PdSe2 (space group Pbca), Ru substituting for Pd, 1 in 8; LDA; theoretical electronic gap between occupied and empty levels: 0.000 eV
cubic indium germanate, gold on the germanium site, 1 in 8; PBEsol+D3(BJ); theoretical electronic gap between occupied and empty levels: 0.317 eV
orthorhombic GaInAsSb (space group #25); r2SCAN+D3(BJ)-ATM; theoretical electronic gap between occupied and empty levels: 0.000 eV
rhombohedral ZrV2MgO6 (space group #146), tin on the vanadium site (site 1 of 2), 1 in 8; HISS; theoretical electronic gap between occupied and empty levels: 2.602 eV; net spin magnetization integrated over the cell: 15 μ_B; maximum site-projected spin moment: 2.347 μ_B
rhombohedral Al7As6Sb (space group #160), neutral arsenic vacancy defect (site 5 of 6), 42-atom cell; PBEsol; theoretical electronic gap between occupied and empty levels: 0.000 eV
Na2YInI6 (space group R3), Cd substituting for Na (site 2 of 2), 1 in 6; DD-RSH-CAM; theoretical electronic gap between occupied and empty levels: 1.735 eV; net spin magnetization integrated over the cell: 1 μ_B; maximum site-projected spin moment: 0.514 μ_B
Al3BN2P2 (space group P-4m2), neutral N vacancy, 64-atom cell; PBEsol; theoretical electronic gap between occupied and empty levels: 0.000 eV
two-layer pseudowollastonite (calcium metasilicate) (space group #15), bismuth on the silicon site (site 1 of 2), 1 in 6; evGW0@r2SCAN; theoretical electronic gap between occupied and empty levels: 3.676 eV
chalcopyrite ZnSiP2 (space group I-42d), Ir substituting for Si, 1 in 10; HISS; theoretical electronic gap between occupied and empty levels: 0.735 eV; net spin magnetization integrated over the cell: 1 μ_B; maximum site-projected spin moment: 0.350 μ_B
orthorhombic AlGa2InAs4 (space group #38), neutral gallium on the arsenic site (next to 2 Ga and 2 In), 64-atom cell; PBEsol; theoretical electronic gap between occupied and empty levels: 0.036 eV
rhombohedral Hg3CdSe2Te2 (space group #160); r2SCAN; theoretical electronic gap between occupied and empty levels: 0.000 eV
monoclinic gadolinium tantalate (space group #13), cobalt on the tantalum site, 1 in 4; DD-r2SCANH; theoretical electronic gap between occupied and empty levels: 2.576 eV; net spin magnetization integrated over the cell: 30 μ_B; maximum site-projected spin moment: 6.951 μ_B
In2Ga2PSb3 (space group P3m1); optB88-vdW; theoretical electronic gap between occupied and empty levels: 0.000 eV
orthorhombic AlIn7PAs7 (space group #25), neutral arsenic vacancy defect (site 2 of 7), 32-atom cell; PBEsol; theoretical electronic gap between occupied and empty levels: 0.000 eV
Ba2ZrTiO6 (space group P4mm), neutral Ba vacancy, 30-atom cell; DD-PBE0; theoretical electronic gap between occupied and empty levels: 0.000 eV; net spin magnetization integrated over the cell: 2 μ_B; maximum site-projected spin moment: 0.375 μ_B
zinc-blende indium arsenide, boron on the indium site, 1 in 16; r2SCAN; theoretical electronic gap between occupied and empty levels: 0.123 eV